Calculated properties

compound & case & method & remark & stable charge state at the VBM of amorphous InGa3Zn2O8 [e] & equilibrium charge state at EF = EC in a-InGa3Zn2O8 [e] \\
\hline
interstitial O near the interface of amorphous Al2O3 on amorphous InGa3Zn2O8 & 4.4 Å into the amorphous InGa3Zn2O8 from interface 1, bonded to 1 In + 2 O at charge +2, bonded to 1 Ga + 1 In + 1 Zn at charge -2 & TASK & one site in one model; shallow levels aren't counted; the defect moves or rebonds away from this site; its depth differs with its charge & 0.00 & -2 \\